perturbation theory for the Raman spectrum (r2SCAN, on rev-vdW-DF2's modes) predicts that SiS2 (P3121) has a Raman scattering efficiency of the strongest peak above 50 cm⁻¹ of 1846.5 10⁻⁹ per cm and steradian, a Raman efficiency summed over all non-longitudinal modes above 50 cm⁻¹ of 3241.1 10⁻⁹ per cm and steradian and a Raman peak area ratio A_strongest/A_total for non-LO modes above 50 cm⁻¹ of 57 %.
r²SCAN predicts that Ba3WO6 (R-3) has a Raman scattering efficiency of the strongest peak above 50 cm⁻¹ of 164.3 10⁻⁹ per cm and steradian, a Raman efficiency summed over all non-longitudinal modes above 50 cm⁻¹ of 653.6 10⁻⁹ per cm and steradian, an area of the dominant Raman line normalised to that of the whole spectrum of 25 % and a highest zone-centre vibrational wavenumber excluding the longitudinal-optical (LO) shift of 793 cm⁻¹.